Simulation summary

When the (010) Ba4Sb2SiSe11 surface (Cmc21, No. 36) (Se-terminated, with Se beneath, from the bulk band edges) is calculated with HSE06 hybrid DFT, the ionization energy is 5.20 eV. When the (103) surface of T-La2CuO4 (I4/mmm) (ending in half a plane of O over O and La, from the bulk band edges) is calculated with r2SCAN meta-GGA, the electron affinity is 3.72 eV. We ran r2SCAN+U on a random substitutional alloy of Mo0.75Rh0.25O2 (P42/mnm, No. 136) and found that its volume is 11.2 Å³/atom. When the (10-1) surface of SnSbBS4 (P21) (ending in Sn over S, from the bulk band edges) is calculated with HSE06 hybrid DFT, the electron affinity is 3.48 eV. We ran r2SCAN+rVV10 with HSE06 band edges on a Se vacancy in TeSe3O (P1, No. 1) (site 1a at 0.12 0.56 0.36) (remark: further charges may be stable; From another starting structure this defect rearranged the whole cell, so a lower form exists, its energies are upper limits, and its levels may be wrong) and found that its zero phonon line (electron capture at charge +2) is 1.48 eV, its relaxation energy (electron capture at charge +2) is 0.88 eV, its mean phonon energy (electron capture at charge +2) is 10 meV, its lower bound on the Huang Rhys factor (electron capture at charge +2) is 89.2, its classical barrier to nonradiative capture (electron capture at charge +2) is 0.10 eV and its emission peak if radiative (electron capture at charge +2) is 0.60 eV. When a La dopant on a Ba site in Na2Ba2UO2S4 (P-1, No. 2) is calculated with r2SCAN with HSE06 band edges (remark: further charges may be stable), the zero phonon line (hole capture at charge 0) is 1.77 eV, the relaxation energy (hole capture at charge 0) is 0.48 eV, the mean phonon energy (hole capture at charge 0) is 48 meV, the lower bound on the Huang Rhys factor (hole capture at charge 0) is 9.9, the classical barrier to nonradiative capture (hole capture at charge 0) is 0.87 eV and the emission peak if radiative (hole capture at charge 0) is 1.29 eV. We ran r2SCAN meta-GGA on the F–F complex (F(O)–F(O)) in rhombohedral lanthanum aluminate and found that its binding energy (positive if they attract) (F_O(+1) + F_O(+1) → F_O–F_O(+2)) is -0.20 eV. We ran r2SCAN meta-GGA on the (111) half-Heusler ScRhTe surface (Te-terminated, with Rh beneath) and found that its work function is 5.04 eV. When an As dopant on a Si site in C40 chromium disilicide (P6222, No. 180) is calculated with r2SCAN with HSE06 band edges, the emission width at 300 K (hole capture at charge 0) is 0.22 eV. We ran r2SCAN with HSE06 band edges on a S interstitial in zinc blende ZnS (F-43m, No. 216) and found that its emission width at 300 K (electron capture at charge +1) is 0.35 eV. When a vanadium vacancy in Mg2VN3 (Cmc21, No. 36) is calculated with r2SCAN with HSE06 band edges (remark: further charges may be stable), the unpaired electrons (charge +3) is 0.00, the unpaired electrons (charge +1) is 0.00, the unpaired electrons (charge 0) is 1 and the unpaired electrons (charge -3) is 2. When a Cu vacancy in Cu2CdGeTeS3 (Cm, No. 8) (in the growth that favours it most) is calculated with r2SCAN with HSE06 band edges, the formation energy with Fermi level in mid gap is 0.08 eV. We ran r2SCAN meta-GGA on the (20-1) K4Ti3S14 surface (C2/c, No. 15) (terminated by half a plane of K2S4, with S, Ti, S, S, S, K, S, Ti, S, K, S, S, S, Ti, S, K2S4 and S beneath, from the bulk band edges) and found that its ionization energy is 4.97 eV. When the (011) Cs2MnSnTe4 surface (Fddd, No. 70) (Cs-terminated, with Te beneath) is calculated with r2SCAN+rVV10, the surface energy is 0.19 J/m2. We ran r2SCAN+rVV10 on the (001) surface of Cd2SeS (I-42d) (ending in half a plane of Cd over SeS, from the bulk band edges) and found that its ionization energy is 5.75 eV. We ran r2SCAN with HSE06 band edges on a Mg dopant on an Al site in AgZn2AlS4 (I-42m, No. 121) and found that its transition level above valence band (0/-1) is 0.45 eV and its transition level below conduction band (0/-1) is 2.64 eV. When titanium disulfide (R-3m, No. 166) is calculated with r2SCAN+rVV10, the layer electron affinity is 5.79 eV, the layer thickness between outermost nuclei is 2.81 Å, the layer strain when freed is 0.0 %, the layer spacing in the crystal is 5.84 Å and the shortest contact between layers is 3.53 Å. We ran r2SCAN+rVV10 on a dilute P impurity in LaScSb (I4/mmm, No. 139) (remark: it replaces Sb) and found that its heat of solution at saturation is 0.46 eV and its change of volume is -14.2 Å³ per solute atom. We ran r2SCAN meta-GGA on the (010) Ca4Hf4O11 surface (Pm, No. 6) (Ca2O-terminated, with 2 O beneath, from the bulk band edges) and found that its electron affinity is 1.97 eV. When Co on In's site in SrIn2O4 (Pnma) (site 4c at 0.08 0.25 0.89, in the growth that favours it most) is calculated with r2SCAN with HSE06 band edges (remark: further charges may be stable), the formation energy with Fermi level at valence band top (charge +2) is -1.26 eV, the formation energy with Fermi level at valence band top (charge +1) is -0.61 eV, the formation energy with Fermi level at valence band top (charge 0) is 1.06 eV and the formation energy with Fermi level at valence band top (charge -1) is 3.66 eV. We ran r2SCAN with HSE06 band edges on a Ga antisite on the Sn site in Ga4SnO7 (Pmn21, No. 31) and found that its unpaired electrons (charge +1) is 0.00, its unpaired electrons (charge 0) is 1 and its unpaired electrons (charge -1) is 0.00. We ran r2SCAN meta-GGA on the (100) surface of FePd7 (Fm-3m) (ending in 4 Pd over FePd3 and, on the other side, ending in FePd3 over 4 Pd) and found that its mean surface energy is 1.77 J/m² and its mean tensile surface stress averaged over directions is 1.8 N/m. We ran HSE06 hybrid DFT on the (10-11) ZnRhF6 surface (R-3, No. 148) (terminated by half a plane of Zn, with F beneath, from the bulk band edges) and found that its electron affinity is 7.83 eV. When a S dopant on an O site in antimony phosphate (P21/m, No. 11) (site 2e at 0.39 0.25 0.55) is calculated with r2SCAN+rVV10 with HSE06 band edges (remark: further charges may be stable), the emission width at 300 K (electron capture at charge +1) is 0.64 eV.